perovskite ScCrO₃, (0 0 1) slab, 5.0 Å thin film by HSE06 (remark: not the ground state) -> E_vac − E_VBM 6.35 eV
SrS3 [Aea2], (100) surface, 13.5 Å film by HSE06 -> E_vac − E_VBM 5.06 eV
monoclinic Ba₂Nb₂O₇ [C2/m], (1 1 0) slab, 12.4 Å thin film by PBEsol -> E_vac − E_VBM 6.17 eV
monoclinic Ba₃In₂Bi₄ [C2/m], (0 1 0) slab, 7.4 Å thin film by r²SCAN -> E_vac − E_VBM 3.47 eV
trigonal Ga₂Al₂NP₃ [P3m1], (112̄0) slab, 3.7 Å thin film by HSE06 -> E_vac − E_VBM 6.37 eV
tetragonal CsNa₂TaS₄ [I4̄2m], (1 0 0) slab, 14.4 Å thin film by PBEsol -> E_vac − E_VBM 6.00 eV
Cd3Hg2S2Te3 [R3m], (11-20) surface, 4.4 Å film by HISS -> E_vac − E_VBM 6.12 eV
ordered InTe₀.₂₅Se₀.₃₇₅S₀.₃₇₅, substitutional N impurity at the Se site (site 3 of 3) in a sheet, sublattice concentration 1/6 by HSE06 (remark: doubtful) -> E_vac − E_VBM 5.87 eV
orthorhombic ordered Cd₀.₈Hg₀.₂S [Imm2], (1 0 0) slab, 8.3 Å thin film by TASK -> E_vac − E_VBM 6.15 eV
RaO, (112̄0)-cut slab, about 12 Å thick, with strontium in place of the outermost radium by r²SCAN -> E_vac − E_VBM 2.54 eV
Rb2NaNiF6 [Fm-3m], (110) surface, 5.9 Å film by HSE06 -> E_vac − E_VBM 7.97 eV
Sr2ZnPAs [Cmc21], (110) surface, 4.1 Å film by r2SCAN+D3(BJ)-ATM -> E_vac − E_VBM 3.16 eV
ScSe2 [C2/m], (001) surface, 15.7 Å film by HISS -> E_vac − E_VBM 5.96 eV
ZrS2Br2 [C2/m], sheet, 2 layers by r2SCAN+D3(BJ)-ATM -> E_vac − E_VBM 6.37 eV
monoclinic ScBi₃S₆ [P2₁/m], (0 1 0) slab, 7.7 Å thin film by HSEsol+SOC -> E_vac − E_VBM 5.97 eV
monoclinic SnSSe [C2/c], two-dimensional (2D) nanosheet, N = 2 layers by r2SCAN+D3(BJ) -> E_vac − E_VBM 6.59 eV